[r²SCAN] AuNaS₂ (space group #127): mass per unit volume = 5.45 g/cm³, formation energy with respect to competing phases = 53 meV/atom, energy of cohesion = 3.18 eV/atom
[r²SCAN] ThBaN₂ (space group #194): mass per unit volume = 8.40 g/cm³, formation energy with respect to competing phases = -99 meV/atom, energy of cohesion = 5.81 eV/atom
[r²SCAN] VLi₃S₄ (space group #31): mass per unit volume = 2.01 g/cm³, formation energy with respect to competing phases = 11 meV/atom, energy of cohesion = 3.90 eV/atom
[r²SCAN] Mg₂PrP₂ (space group #164): mass per unit volume = 3.83 g/cm³, formation energy with respect to competing phases = 1 meV/atom, DOS at the Fermi level = 0.29 per eV per atom
[r²SCAN] MgAu2Ga (space group P63/mmc): mass per unit volume = 11.20 g/cm³, formation energy with respect to competing phases = -23 meV/atom, energy of cohesion = 3.29 eV/atom, DOS at the Fermi level = 0.21 per eV per atom
[r²SCAN+rVV10] AlNbN2 (space group P63/mmc): mass per unit volume = 6.53 g/cm³, formation energy with respect to competing phases = 74 meV/atom, energy of cohesion = 6.50 eV/atom
[r²SCAN+rVV10] CuLi₂As (space group #216): mass per unit volume = 4.89 g/cm³, formation energy with respect to competing phases = 39 meV/atom, energy of cohesion = 3.14 eV/atom
[r²SCAN+rVV10] Cs2AgAlF6 (space group R-3m): mass per unit volume = 5.05 g/cm³, formation energy with respect to competing phases = 7 meV/atom, energy of cohesion = 4.48 eV/atom
[r²SCAN+rVV10] indium(I) bromide (space group #63): mass per unit volume = 4.68 g/cm³, energy of cohesion = 2.73 eV/atom [measured: density 4.96 g/cm³ (orthorhombic)]
[r²SCAN+rVV10] TiGeTe₄ (space group #36): mass per unit volume = 6.17 g/cm³, formation energy with respect to competing phases = 8 meV/atom, energy of cohesion = 3.60 eV/atom
[r²SCAN] Al₂TiGe (space group #139): mass per unit volume = 4.67 g/cm³, formation energy with respect to competing phases = 25 meV/atom, energy of cohesion = 4.32 eV/atom, DOS at the Fermi level = 0.44 per eV per atom
[r²SCAN] zinc tantalate (space group #146): mass per unit volume = 7.97 g/cm³, formation energy with respect to competing phases = 44 meV/atom, energy of cohesion = 6.57 eV/atom
[r²SCAN] BePb₂TeO₆ (space group #225): mass per unit volume = 9.21 g/cm³, formation energy with respect to competing phases = 249 meV/atom, energy of cohesion = 4.23 eV/atom
[r²SCAN+rVV10] NaSbSe₂ (space group #7): mass per unit volume = 4.61 g/cm³, formation energy with respect to competing phases = 17 meV/atom, energy of cohesion = 3.07 eV/atom [measured: NaSbSe2 (β, NaCl type, high-temperature modification, Fm-3m): density 4.73 g/cm³ (X-ray density)]
[r²SCAN] CuAl2-type NiTa₂: mass per unit volume = 15.06 g/cm³, formation energy with respect to competing phases = -60 meV/atom, energy of cohesion = 7.11 eV/atom, DOS at the Fermi level = 0.85 per eV per atom
[GGA-PBEsol] LiPt2B2 (space group I4/mmm): mass per unit volume = 12.01 g/cm³, DOS at the Fermi level = 0.42 per eV per atom